First-principles data

pseudomorphic copper on face-centred cubic cobalt (110), 2 atomic layers / r²SCAN+rVV10 / work function 4.30 eV / shortest bond from the contact layer to a substrate Co atom 2.52 Å / Bader partial charge per atom in the first layer -0.08 e / magnitude of the Hirshfeld spin population N↑ − N↓ per atom in the top layer 0.03 μB / d-band center (ε_d) of the topmost layer relative to E_F -2.50 eV
aqueous-phase scission of the silicon–oxygen bond in Si(OH)₃-OSiH₃ (a molecular model for SiO₂) by the F⁻ ion, no further explicit waters, etchant at 1 mol/L, associative path / DLPNO-CCSD(T)/CBS//B3LYP-D4 plus ωB97M-V/SMD solvation (remark: this method missed its lab check; with so few waters the separated reactants lie too high, so the etchant seems too reactive) / G_rel of the reactant complex (RC) at 25 °C, with the infinitely separated reactants set to zero -41.4 kJ/mol / Gibbs free energy of the first transition state (Si-F bond formation) relative to the separated reactants at 25 °C -24.2 kJ/mol / Gibbs free energy of the intermediate (adduct) relative to the separated reactants at 25 °C -57.5 kJ/mol / G(TS2) − G(separated reactants) for the Si–O bond-breaking step at 25 °C -15.2 kJ/mol / free energy of the product complex with respect to the isolated reactants at 25 °C -39.0 kJ/mol
IrAl in Pm3̄m, N bound to the Al vacancy / PBEsol on rescaled r²SCAN geometries (remark: not checked against measurements; the real crystal is probably full of vacancies, unlike this ideal one) / log10 of the vacancy-to-host-atom ratio at which half of the nitrogen is trapped at 100 °C -1.5 / log10 of the vacancy-to-host-atom ratio at which half of the nitrogen is trapped at 400 °C -0.9 / log10 of the vacancy-to-host-atom ratio at which half of the nitrogen is trapped at 800 °C -0.6
amorphous In-Ga-Zn oxide (In:Ga:Zn = 4:1:1), O atom (of a hydroxyl; neighbours Zn at 2.04 Å (which has 4 O), In at 2.15 Å (6 O), In at 2.18 Å (6 O); H at 1.023 Å; 1.02 Å from the defect) at interstitial H (charge -1; as a hydroxyl; nearest metals In at 2.4 Å, Zn at 2.6 Å, In at 2.8 Å, In at 2.8 Å and In at 3.1 Å) / r²SCAN ΔSCF (remark: a learned potential made the glass; metals trap two of the electrons, and in HSE06 such forms are almost never as stable as charge +1; includes a lasting rearrangement of the glass; without the cell's charged background, about 0.2 eV higher per unit of positive charge) / O 1s BE shift vs. mean O BE of the defect-free film 0.59 eV
TaN(100) slab (cubic polymorph), initially bare, with F surface coverage of 1.3 atoms per square nanometre, cell area 0.77 nm² / rev-vdW-DF2//r²SCAN+rVV10 (remark: the starting surface has a lower form) / work function 4.10 eV / ΔΦ relative to the unmodified surface 0.59 eV
gas-phase reaction [BH2(SMe)]2 → 2 BH2(SMe) / a collision-limit estimate on r²SCAN-D4//PBE0-D3(BJ) (remark: not checked against measurements) / log10 of the upper limit to the high-pressure-limit rate constant (s⁻¹) at 200 °C 9.7 / log10 of the upper limit to the high-pressure-limit rate constant (s⁻¹) at 300 °C 11.3 / log10 of the upper limit to the high-pressure-limit rate constant (s⁻¹) at 400 °C 12.4
Hf adatom on suspended graphene with a double vacancy in which 4 of the edge carbons are substituted by O / HSE06+rVV10 on r²SCAN+rVV10 geometries (remark: the same calculation in r2SCAN+rVV10 missed its lab check; a lower state that displaces an atom of the sheet isn't counted) / E_b at the lowest-energy site, relative to the free atom (positive = bound) 5.70 eV / energy relative to an adatom on the pristine sheet at its deepest site -4.08 eV
diamond cubic Si in Fd-3m, C on Si's site next to Zn on Si's site, charge -1, spin 1/2, about Cs symmetry, nucleus: Si with 3 Si at 2.33 to 2.37 Å and 1 Zn at 2.51 Å, with the most spin, mean of 2 alike / HSE06 (remark: the isotropic part lacks core polarization) / eigenvalue of A(²⁹Si) closest to zero -103 MHz / middle principal silicon-29 HFC value by magnitude -105 MHz / ²⁹Si HF tensor principal value A_ii (largest in magnitude) -183 MHz